DFT results

compound; system; functional; remark; result
initially bare Rh(111), after adsorbing 8.0 S per nm²; reaction S(g) → S(surface), 0.75 nm² cell; RPBE//r2SCAN+rVV10; "r2SCAN+rVV10 missed its lab check; r2SCAN+rVV10's magnetism here may be an artefact"; average reaction energy from zero to this coverage -4.27 eV
initially bare α-MoO3(010), after replacing 0.8 O per nm² by S; reaction O(surface) + 1/2 S2(g) → S(surface) + 1/2 O2(g), 1.29 nm² cell; HSE06//r2SCAN+rVV10; "not checked against measurements; the slab may be too thin"; average reaction energy from zero to this coverage 1.62 eV
Pd(111) surface carrying 7.6 adsorbed fluorine atoms per nm², with no termination before adsorption; reaction F(g) → F(surface), 0.79 nm² cell; r2SCAN+rVV10; "this method missed its lab check; a rebuilt layer, which a real surface needn't reach; its electronic state is in doubt; r2SCAN+rVV10's magnetism here may be an artefact"; average reaction energy from zero to this coverage -3.24 eV
diamond(111), with one H on each top C atom, after adsorbing 2.3 O per nm²; reaction O(g) → O(surface), 0.88 nm² cell; RPBE//r2SCAN+rVV10; r2SCAN+rVV10 missed its lab check on metals; average reaction energy from zero to this coverage -4.14 eV
Ir(111) surface carrying 5.2 adsorbed oxygen atoms per nm², with no termination before adsorption; reaction 1/2 O2(g) → O(surface), 0.76 nm² cell; RPBE//r2SCAN+rVV10; r2SCAN+rVV10 missed its lab check; "average reaction energy from zero to this coverage -1.34 eV; average reaction energy from 3.9 per nm² to this coverage -1.17 eV"
Ge(100)-(2×1) passivated with one H per dimer atom, in which 4.7 H/nm² have been swapped for Br; reaction H(surface) + HBr(g) → Br(surface) + H2(g), 1.28 nm² cell; HSE06//r2SCAN+rVV10; r2SCAN+rVV10 missed its lab check on metals; "average reaction energy from zero to this coverage -0.61 eV; average reaction energy from 3.1 per nm² to this coverage -0.51 eV"
VN(100), bare before modification, with each of 6.0 N per nm² replaced by 3 Cl; reaction N(surface) + 3 HCl(g) → 3 Cl(surface) + NH3(g), 0.67 nm² cell; RPBE//r2SCAN+rVV10; "not checked against measurements; a rebuilt layer, which a real surface needn't reach; its electronic state is in doubt"; "average reaction energy from zero to this coverage -0.69 eV; average reaction energy from 3.0 per nm² to this coverage 0.06 eV"
rearranged bare-surface C54-TiSi2(001) with 11.5 N atoms per nm² adsorbed; reaction 1/2 N2(g) → N(surface), 1.57 nm² cell; rev-vdW-DF2//r2SCAN+rVV10; "not checked against measurements; a rebuilt layer, which a real surface needn't reach"; "average reaction energy from zero to this coverage -1.52 eV; average reaction energy from 7.7 per nm² to this coverage -1.64 eV"
initially bare rutile-phase GeO2(110) with O replaced by Br (2 Br per O) at an areal density of 5.6 O nm⁻²; reaction O(surface) + Br2(g) → 2 Br(surface) + 1/2 O2(g), 1.07 nm² cell; RPBE//r2SCAN+rVV10; "not checked against measurements; a rebuilt layer, which a real surface needn't reach; sensitive to the slab's thickness"; average reaction energy from zero to this coverage 0.36 eV
hexagonal La2O3(0001) with 7.5 HCl nm⁻² adsorbed on the initially clean surface; reaction HCl(g) → HCl(surface, split or whole), 1.20 nm² cell; RPBE//r2SCAN+rVV10; "not checked against measurements; a rebuilt layer, which a real surface needn't reach"; "average reaction energy from zero to this coverage -1.64 eV; average reaction energy from 5.8 per nm² to this coverage -2.43 eV"
GaAs(110) slab, initially bare, with F surface coverage of 17.7 atoms per square nanometre; reaction 1/2 F2(g) → F(surface), 1.35 nm² cell; rev-vdW-DF2//r2SCAN+rVV10; "r2SCAN+rVV10 missed its lab check on metals; a rebuilt layer, which a real surface needn't reach"; "average reaction energy from zero to this coverage -3.22 eV; average reaction energy from 13.3 per nm² to this coverage -3.00 eV"
ZrN(100), bare before modification, with each of 1.2 N per nm² replaced by 2 O; reaction N(surface) + O2(g) → 2 O(surface) + 1/2 N2(g), 0.84 nm² cell; rev-vdW-DF2//r2SCAN+rVV10; not checked against measurements; average reaction energy from zero to this coverage -5.65 eV
Si(100)-(2×1) passivated with one Br per dimer atom, in which 1.7 Br/nm² have been swapped for F; reaction Br(surface) + HF(g) → F(surface) + HBr(g), 1.18 nm² cell; rev-vdW-DF2//r2SCAN+rVV10; r2SCAN+rVV10 missed its lab check on metals; "average reaction energy from zero to this coverage -0.14 eV; average reaction energy from 0.8 per nm² to this coverage -0.14 eV"
Ag(100) surface carrying 24.1 adsorbed fluorine atoms per nm², with no termination before adsorption; reaction HF(g) → F(surface) + 1/2 H2(g), 1.33 nm² cell; rev-vdW-DF2//r2SCAN+rVV10; "r2SCAN+rVV10 missed its lab check; a rebuilt layer, which a real surface needn't reach"; average reaction energy from zero to this coverage 0.46 eV
siloxane-bridged (0001) surface of α-quartz SiO2, initially bare, after substitution of 2 Cl for each of 0.7 O atoms per nm²; reaction O(surface) + Cl2(g) → 2 Cl(surface) + 1/2 O2(g), 1.44 nm² cell; r2SCAN+rVV10; "not checked against measurements; a rebuilt layer, which a real surface needn't reach"; average reaction energy from zero to this coverage 0.64 eV
Au(111) surface carrying 4.6 adsorbed oxygen atoms per nm², with no termination before adsorption; reaction O(g) → O(surface), 0.87 nm² cell; RPBE//r2SCAN+rVV10; "r2SCAN+rVV10 missed its lab check; a rebuilt layer, which a real surface needn't reach"; average reaction energy from zero to this coverage -2.52 eV